Within r2SCAN meta-GGA, monoclinic (P21/c) Hf0.5Zr0.5O2 with Ga on 6.25% of the cation sites and compensating vacancies on 1.56% of the O sites (clamped to the polar phase's (001) plane at +3% biaxial strain, in its own lowest orientation, one quasi-random Hf15Zr15Ga2O63 cell) (remark: not checked against measurements) is found to have a calculated band gap (counting any defect levels) of 4.32 eV.
Within DFT (PBEsol), a-FeSi$_2$ (melt-quenched, begun with parallel moments) (remark: a learned potential made the glass) is found to have a rough share of the projected density of states at the Fermi level (on Fe) of 86 % and a rough share of the projected density of states at the Fermi level (on Si) of 14 %.
Within r2SCAN+rVV10, the reaction P=O + H2O → P(OH)-OH of one molecule with one P=O bond in glassy phosphosilicate network of composition Si$_{32}$P$_4$O$_{74}$ with 0.125 P atoms per Si (at one 1.45 Å bond picked as typical, with the attacked P bonded to O at 1.45, O at 1.55, O at 1.55 and O at 1.59 Å, and the double bond's O to 1 P) (remark: this method missed its lab check on reaction energies; the glass is a bond-switching model) is found to have a reaction energy (from the free gas and the empty glass, negative if favourable) of 0.37 eV.
Within r2SCAN+rVV10//rev-vdW-DF2, MoO$_2$F* → MoO$_2$* + F* on Mo(110) precovered with 10.7 O/nm² (1.12 nm² cell) (remark: the same calculation in rev-vdW-DF2 missed its lab check on clean surfaces' barriers; the layer rearranges into a higher form than its reference, and a lower one may exist; the layer has a lower arrangement that the search missed; the barrier may be too high, as the path starts above the reactants' lowest state; the surface itself rearranges) is found to have an activation barrier from the adsorbed reactant of 2.25 eV and a reverse activation barrier from the separately adsorbed products of 1.13 eV.
Within PBE0-D3(BJ), gaseous BHI2 is found to have a B-I distance of 2.10 Å and a B-H distance of 1.19 Å.
Within r2SCAN+rVV10//rev-vdW-DF2, Br loss from TiBr$_4$* to give TiBr$_3$* and Br* on the Si-terminated (111) facet of C54-type TiSi$_2$ already carrying 8.8 Si adatoms per nm² (1.36 nm² cell) (remark: the same calculation in rev-vdW-DF2 missed its lab check on clean surfaces' barriers) is found to have an activation barrier from the adsorbed reactant of 0.28 eV, an energy of the transition state relative to the gas-phase reactant of -0.40 eV and an energy of the transition state less that on the clean surface, both relative to the gas of 0.31 eV.
solid W(C6H6)2 (molecular crystal, space group Pa-3, 4 formula units per primitive cell, hypothetical packing copied from the Cr analogue) was studied in PBE0-D4//rev-vdW-DF2 (remark: the same calculation in rev-vdW-DF2 missed its lab check on differences between like compounds; melting and decomposition are ignored; this method overstates metal-organics' vapor pressures, on average over tenfold; the crystal wasn't fully relaxed), where its log10 of the vapor pressure in Pa (25 °C) equals -0.7, its log10 of the vapor pressure in Pa (100 °C) equals 2.3, its log10 of the vapor pressure in Pa (150 °C) equals 3.7, its log10 of the vapor pressure in Pa (200 °C) equals 4.7 and its sublimation temperature at a vapor pressure of 1 Torr equals 368 K.
A Hf atom (in Cl3Hf; bonded to 3 Cl, and to 3 O of the surface) of the adsorbed product of the step O-H* + HfCl4 → O-HfCl3* + HCl on GaN(0001) with 0.75 ML OH and 0.25 ML H$_2$O together capping every top Ga atom (coverage 0.95 per nm²) was studied in r2SCAN ΔSCF on r2SCAN+rVV10 geometries (remark: not checked against measurements; the slab has an unscreened polarization field; the surface is metastable, as it has a lower form; the product may have lower forms; less sure for a transition metal in a compound), where its core-level Hf 4f7/2 binding-energy shift (relative to Hf bonded to 4 Cl in gaseous HfCl4) equals -2.23 eV, its initial-state part of the Hf 4f7/2 shift (relative to Hf bonded to 4 Cl in gaseous HfCl4) equals -1.12 eV and its final-state (screening) part of the Hf 4f7/2 shift (relative to Hf bonded to 4 Cl in gaseous HfCl4) equals -1.11 eV.
Within a mean-field microkinetic model on rev-vdW-DF2 (worse than guessing on published processes), thermal ABC-type ALD of WSi$_2$ (A = WOCl$_4$, B = SiCl$_4$, C = H$_2$) on Si-terminated tetragonal WSi$_2$(112) (doses: 10 Pa for 2 s then 100 Pa for 10 s then 100 Pa for 10 s, with 5 s purges) (remark: this model missed its lab check; some by-products' volatility is assumed; saturation is unsure, as dense layers rebuild the surface; no growth of WSi2; that may be false, as this functional puts deposition too far uphill) is found to have a net Si growth per cycle (300 °C) of -0.17 atoms/nm² and a net W growth per cycle (300 °C) of -0.087 atoms/nm².
An O atom (neighbours Zn at 2.02 Å (which has 3 O), Zn at 2.10 Å (4 O), Zn at 2.11 Å (5 O), In at 2.17 Å (5 O); 2.53 Å from the defect) at an O vacancy holding two H (charge 0; as two H on metals; the missing O was bonded to 1 In and 3 Zn; nearest metals Zn at 2.1 Å, Zn at 2.1 Å, Zn at 2.3 Å, In at 2.3 Å and Zn at 3.2 Å) in In-Zn-O in the amorphous phase (In:Zn at. ratio 1:3) was studied in HSE06 on r2SCAN geometries (remark: such values missed their lab check; a learned potential made the glass), where its quadrupole coupling C_Q of ¹⁷O equals 4.94 MHz and its field-gradient asymmetry η equals 0.55.
Within r2SCAN+rVV10, Ruddlesden-Popper Ca2ZrO4 ((001) film at -2% biaxial strain, space group Pbca) (remark: not checked against measurements) is found to have a calculated band gap of 4.65 eV.
Within rev-vdW-DF2//r2SCAN+rVV10, the reaction HCl(g) → Cl(surface) + 1/2 H2(g) on initially bare InP(110), after adsorbing 12.2 Cl per nm² (1.47 nm² cell) (remark: r2SCAN+rVV10 missed its lab check on metals; a rebuilt layer, which a real surface needn't reach) is found to have a mean reaction energy (from zero up to this coverage) of -0.72 eV.